First-principles data

crystal & space group & case & method & remark & result \\
\hline
amorphous Ga2O3 & - & O atom (bonded to 3 Ga; 2.67 Å from the defect) at an O vacancy holding one H (charge +1; as H on metal; the missing O was bonded to 3 Ga; nearest metals Ga at 1.8 Å, Ga at 2.2 Å, Ga at 2.3 Å, Ga at 3.1 Å and Ga at 3.6 Å) & r2SCAN & not checked against measurements; a learned potential made the glass; without the cell's charged background, about 0.2 eV higher per unit of positive charge; with the core hole its sign may differ & initial-state O 1s binding-energy shift (relative to its element's mean in the defect-free film) 0.56 eV; initial-state O 1s binding-energy shift (relative to the same atom without the defect) 0.29 eV \\
NbAs (niobium arsenide) & I4_1md & freestanding 0.68 nm thick membrane with (112) surface orientation, made, thickness: 6 atomic layers, non-equivalent faces, top termination: Nb, top-side adsorbate: F (ordered, 3.2 atoms/nm²), T = 300 K, J ∥ [1-10] & PBEsol on rescaled r2SCAN geometries & not checked against measurements; functionals differ widely on its moments & ballistic conductance per width (Fermi level shifted by -0.2 eV) 1.71 G₀/nm; ballistic conductance per width (Fermi level shifted by -0.1 eV) 2.63 G₀/nm; ballistic conductance per width (Fermi level shifted by +0.1 eV) 3.28 G₀/nm; ballistic conductance per width (Fermi level shifted by +0.2 eV) 2.85 G₀/nm \\
S diffusion along the Σ3 (111)[1-10] symmetric tilt grain boundary in fcc Rh & - & - & RPBE & the same calculation in r2SCAN missed its lab check & energy of the substitutional S above the most stable state of S there 0.00 eV; energy of the pair of substitutional S and a vacancy on Rh sites above the most stable state of S there 0.93 eV; energy of the S interstitial or interstitialcy above the most stable state of S there 0.80 eV \\
amorphous In-Zn mixed oxide with a molar In-to-Zn ratio of 2:1 & - & Zn atom (bonded to 4 O; 3.51 Å from the defect) at an O vacancy holding one H (charge -1; as H on metal; the missing O was bonded to 2 In and 2 Zn; nearest metals Zn at 1.8 Å, In at 1.8 Å, Zn at 2.3 Å, In at 2.3 Å and Zn at 3.3 Å) & LAK on r2SCAN geometries & such values missed their lab check; a learned potential made the glass; the structure isn't a minimum in HSE06; it may ionize in a larger cell; metals trap two of the electrons, and in HSE06 such forms are almost never as stable as charge +1 & quadrupole coupling C_Q of ⁶⁷Zn 39.1 MHz \\
monoclinic zirconia & - & nearest-neighbor Cl_O–Sc_Zr pair, charge +1, spin 1/2, on the O site with 3 Zr at a mean 2.09 Å, about C1 symmetry, nucleus: Zr with 7 O at 2.06 to 2.26 Å, 2.26 Å from the atom with the most spin & DD-PBE0 on HSE06 geometries & this charge is never the stable one; the isotropic part lacks core polarization & axial ⁹¹Zr hyperfine coupling b (A∥ = a + 2b) 0.34 MHz \\
Al3Sc & Pm-3m & W on Al's site at the coherent twin boundary on (111), a mirror twin, relative to its site in the bulk & r2SCAN (VASP) & not checked against measurements & site energy (0.0 Å from the fault's middle, beside 8 Al and 4 Sc) -0.083 eV; site energy (2.3 Å from the fault's middle, beside 8 Al and 4 Sc) -0.052 eV; site energy (4.7 Å from the fault's middle, beside 8 Al and 4 Sc) 0.019 eV \\
amorphous In-Zn oxide (In:Zn = 1:5) & - & O atom (bonded to 4 Zn; 3.96 Å from the defect) at interstitial H (charge +1; as a hydroxyl; nearest metals Zn at 2.2 Å, Zn at 2.3 Å, Zn at 2.4 Å, Zn at 2.5 Å and Zn at 2.6 Å) & HSE06 on r2SCAN geometries & such values missed their lab check; a learned potential made the glass & quadrupole coupling C_Q of ¹⁷O -1.42 MHz \\
ZB gallium arsenide & - & nearest-neighbor Be_Ga–V_As pair, charge +1, spin 1/2, about Cs symmetry, nucleus: Ga with 3 As at 2.40 to 2.41 Å, 4.22 Å from the atom with the most spin, mean of 2 alike & HSE06 & this charge is never the stable one; the isotropic part lacks core polarization & isotropic ⁶⁹Ga hyperfine coupling a 20.0 MHz; axial ⁶⁹Ga hyperfine coupling b (A∥ = a + 2b) 14.0 MHz \\
zircon (ZrSiO4) & - & Sr_Zr defect & DD-RSH-CAM & a charge may not be stable & transition level above valence band (0/-1) 1.84 eV; transition level below conduction band (0/-1) 6.16 eV; transition level above valence band (-1/-2) 1.90 eV; transition level below conduction band (-1/-2) 6.10 eV \\
the reaction H2O2* → 2 OH* on Ir(111) precovered with 2.9 PF3 per nm² & - & 1.03 nm² cell & harmonic transition-state theory on r2SCAN+rVV10//rev-vdW-DF2 & the same calculation in rev-vdW-DF2 missed its lab check on clean surfaces' barriers; any barrier to entering the layer is left out & log10 of the reaction probability per collision from the gas (300 °C, if the layer doesn't block it) 0.0 \\
ZrN (zirconium nitride) & Fm-3m & relaxed [100] tensile loading at a fixed hydrostatic pressure of −2 GPa, stress and strain measured from equilibrium at that pressure & r2SCAN & past the first instability in r2SCAN & transverse strain (perpendicular to the load and to [010], at 10% tensile strain) -1.4 %; transverse strain (perpendicular to the load and to [010], at 12.5% tensile strain) -1.8 %; transverse strain (perpendicular to the load and to [010], at 15% tensile strain) -2.1 % \\
bare Cu(100) & - & Ge atom (in GeH3; bonded to 3 H, and to 4 Cu of the surface) of reacted GeH4 (split into GeH3 (on Cu) and H (on Cu)), coverage 0.99 per nm² & RPBE ΔSCF on r2SCAN+rVV10 geometries & not checked against measurements; a 3p hole stands in for the 3d one; other products may be lower & core-level Ge 3d5/2 binding-energy shift (relative to Ge bonded to 4 H in gaseous GeH4, after adding the adsorbate-free surface's work function) -2.79 eV \\
amorphous In-Ga mixed oxide with a molar In-to-Ga ratio of 1:1 & - & O atom (bonded to 2 In and 1 Ga; 3.05 Å from the defect) at interstitial H (charge +1; as a hydroxyl; nearest metals Ga at 2.3 Å, Ga at 2.5 Å, In at 2.7 Å, In at 2.8 Å and Ga at 3.3 Å) & r2SCAN & not checked against measurements; a learned potential made the glass; includes a lasting rearrangement of the glass; without the cell's charged background, about 0.2 eV higher per unit of positive charge; with the core hole its sign may differ & initial-state O 1s binding-energy shift (relative to its element's mean in the defect-free film) -0.10 eV; initial-state O 1s binding-energy shift (relative to the same atom without the defect) 0.03 eV \\
the reaction Pt(CH3)3(Cp)* → Pt(CH3)2(Cp)* + CH3* on Si-terminated PtSi(011) (axes b < a < c) precovered with 15.8 Si per nm² & - & 1.58 nm² cell & optB88-vdW//rev-vdW-DF2 & the same calculation in rev-vdW-DF2 missed its lab check on clean surfaces' barriers; the surface itself rearranges; the search may have missed a lower arrangement of the layer & activation barrier from the adsorbed reactant 0.86 eV; energy of the transition state relative to the gas-phase reactant 0.08 eV \\
the second transition state in the aqueous cleavage of the Si-O bond of Si(OH)2F-OH by HF with HCl & - & 3 further explicit waters, etchant at 1 mol/L, its parts already together, associative path; at this point: H transfer & B3LYP-D4/C-PCM & - & Si-O distance (bond to the leaving group) 1.732 Å; magnitude of the imaginary frequency 401 cm-1 \\
product complex of the gas-phase ligand exchange Cu(acac)2 + Al(C2H5)3 → Cu(C2H5)(acac) + Al(C2H5)2(acac) & - & doublet; acac: acetylacetonate & r2SCAN-D4//ωB97X-D3(BJ) & not checked against measurements & enthalpy at 298 K relative to the separated reactants -154.4 kJ/mol \\
beta-silicon nitride & - & nearest-neighbor C_Si–Ti_Si pair, charge +1, spin 1/2, about C1 symmetry, nucleus: Si with 4 N at 1.72 to 1.73 Å, 1.72 Å from the atom with the most spin, the higher in isotropic coupling's size of 2 such & DD-PBE0 on HSE06 geometries & - & net spin on the atom (in its Voronoi cell) 0.008 electrons \\
the gas-phase abstraction Ru(CH2CHCHCH2)(PhEt) + NH2 → Ru(cyclo[C(CHCH3)CHCHCHCHCH])(CH2CHCHCH2) + NH3 & - & PhEt: ethylbenzene & transition-state theory with Eckart tunneling on r2SCAN-D4//ωB97X-D3(BJ) & not checked against measurements & log10 of the rate constant in cm³ molecule⁻¹ s⁻¹ (100 °C, high-pressure limit) -13.6; log10 of the rate constant in cm³ molecule⁻¹ s⁻¹ (200 °C, high-pressure limit) -13.5; log10 of the rate constant in cm³ molecule⁻¹ s⁻¹ (300 °C, high-pressure limit) -13.5; log10 of the rate constant in cm³ molecule⁻¹ s⁻¹ (400 °C, high-pressure limit) -13.4 \\
monoclinic hafnium oxide & P2_1/c & nearest-neighbor Y_Hf–Zr_Hf pair, charge 0, spin 1/2, about C1 symmetry, nucleus: O with 2 Hf at 2.14 to 2.16 Å and 1 Y at 2.37 Å, with the most spin & r2SCAN on HSE06 geometries & - & quadrupole coupling eQVzz/h of ¹⁷O -11.3 MHz; net spin on the atom (in its Voronoi cell) 0.642 electrons \\
SiO2(101) (α-cristobalite, 4.9 single silanols/nm²) & - & reaction O-SnCl3* + NH3 → O-SnCl2(NH2)* + HCl (co-reactant's ligand exchange; following O-H* + SnCl4 → O-SnCl3* + HCl; the grafted Sn is bonded to one O of the surface), cell area 1.63 nm² & transition-state theory on HSE06-D3(BJ)//r2SCAN+rVV10 with a ωB97M-V cluster correction & r2SCAN+rVV10 missed its lab check on barriers; a lower path may exist; the products lie above the transition state & log10 of the rate of crossing the barrier in s⁻¹ (from the gas at 1 Torr, per free site, 400 °C) 0.6; log10 of the rate constant of crossing the barrier in s⁻¹ (from the adsorbed state, 100 °C) -6.0; log10 of the rate constant of crossing the barrier in s⁻¹ (from the adsorbed state, 200 °C) -2.2; log10 of the rate constant of crossing the barrier in s⁻¹ (from the adsorbed state, 300 °C) 0.2; log10 of the rate constant of crossing the barrier in s⁻¹ (from the adsorbed state, 400 °C) 2.0 \\
2H-aluminum nitride & - & nearest-neighbor Zn_Al–H_i pair, charge -1, spin 1/2, about Cs symmetry, nucleus: Al with 4 N at 1.87 to 1.90 Å, 4.0 Å from the atom with the most spin & PBEsol on HSE06 geometries & this charge is never the stable one & quadrupole coupling eQVzz/h of ²⁷Al 1.89 MHz; net spin on the atom (in its Voronoi cell) 0.012 electrons \\
amorphous InGaZnO4 (cooled at 3 K/ps) & - & metal with a share of the trapped electrons at interstitial H (charge -1; with two electrons trapped on metals) & LAK on r2SCAN geometries & such values missed their lab check, which had only other elements; a learned potential made the glass; most sites may ionize in a larger cell; some sites aren't minima in HSE06; most sites include a lasting rearrangement of the glass; most sites are probably less stable than at charge +1 & size of the quadrupole coupling C_Q of ¹¹⁵In (mean over 33 sites where that is In) 304 MHz; size of the quadrupole coupling C_Q of ¹¹⁵In (lowest of 33 sites where that is In) 103 MHz; size of the quadrupole coupling C_Q of ¹¹⁵In (highest of 33 sites where that is In) 505 MHz; scatter (1σ) of the size of the quadrupole coupling C_Q of ¹¹⁵In (over 33 sites where that is In) 95 MHz; size of the quadrupole coupling C_Q of ¹¹⁵In (mean over the 8 sites where it's bonded to 3 O) 309 MHz; size of the quadrupole coupling C_Q of ¹¹⁵In (mean over the 18 sites where it's bonded to 4 O) 333 MHz \\
antipolar orthorhombic (Pbca) Hf0.5Zr0.5O2 with K on 6.25% of the cation sites and compensating vacancies on 4.69% of the O sites & - & stress-free, one quasi-random Hf15Zr15K2O61 cell & r2SCAN & not checked against measurements & shortest edge of the pseudocubic cell 5.019 Å; middle edge of the pseudocubic cell 5.145 Å; longest edge of the pseudocubic cell 5.268 Å \\
HfC (hafnium carbide) & Fm-3m & Mo diffusion by exchange with a vacancy, substitutional on the Hf site, paired with V_Hf & r2SCAN & - & Bader charge of Mo (in the lowest state) 1.41 e; magnetic moment of Mo (in the lowest state) 0 μB; relaxation volume (in the lowest state) -2.5 Å³; shortest Mo-C distance (in the lowest state) 2.02 Å \\
VSi2 (vanadium disilicide) & P6_222 & F_i defect, most favorable position, F surrounded by 1 Si and 2 V atoms & r2SCAN & - & Bader charge of F -0.97 e; Bader volume of F 7.9 Å³ \\
cubic indium phosphide & F-43m & nearest-neighbor O_P–Si_In pair, charge +2, atom: O with 1 Si at 1.63 Å and 1 In at 2.26 Å, part of the defect & HSE06 ΔSCF on r2SCAN geometries & such values missed their lab check; one k-point can split like atoms by about 0.3 eV & core-level O 1s binding-energy shift (relative to O on P's site at charge +1) 0.17 eV \\
Zn_Ta in a-Ta4N & - & site-averaged & PBEsol on r2SCAN geometries & not checked against measurements; a learned potential made the glass & substitution energy (against bulk Zn and bulk Ta) 0.93 eV \\
HfO2:(Y,W) in the polar Pca2₁ phase, on 6.25% and 3.12% of cation sites respectively & - & mechanically free, single Hf29Y2WO64 SQS, monodomain, long axis as 1, polarization as 3, sign of P taken from the fluorite reference & PBEsol & not checked against measurements & piezoelectric constant e33 -1.38 C/m²; piezoelectric constant e31 -1.69 C/m²; piezoelectric constant e32 -1.45 C/m²; piezoelectric constant e15 -0.23 C/m²; piezoelectric constant e24 0.69 C/m² \\
B3 aluminum antimonide & - & B_i defect, chemical potentials referenced to the elemental phases & HSE06 & a lower state may be missing; not checked against measurements & formation energy with Fermi level at valence band top (charge -2) 6.89 eV \\
a 2-atom Pt cluster on bare TiC(100) & - & lowest form found, unreacted with the surface & PBEsol & the same calculation in r2SCAN+rVV10 missed its lab check; the program warned about an electronic state & binding energy per atom against free atoms (positive if bound) 5.46 eV \\
amorphous In-Ga mixed oxide with a molar In-to-Ga ratio of 2:1 & - & In atom (bonded to 6 O at 2.07 to 2.49 Å), quenched, defect-free, sample ID 4 & HSE06 on r2SCAN geometries & such values missed their lab check, which had only other elements; a learned potential made the glass & quadrupole coupling C_Q of ¹¹⁵In -235 MHz \\
gas-phase reaction SiMe3(O2CH) → SiMe3 + O2CH & - & - & a collision-limit estimate on CCSD(T)//PBE0-D3(BJ) & not checked against measurements; a large T1 diagnostic; the program warned about an electronic state & log10 of an upper bound on the high-pressure rate constant in s⁻¹ (200 °C) -39.0; log10 of an upper bound on the high-pressure rate constant in s⁻¹ (300 °C) -28.9; log10 of an upper bound on the high-pressure rate constant in s⁻¹ (400 °C) -21.8 \\